Computed values

[BEEF-vdW] MgZnZr6O2 [Fm-3m] (remark: doubtful: the cell and its end members may not have kept one structure): mixing energy relative to MgZr3O and ZnZr3O in the Pm-3m structure = 5.812 meV per atom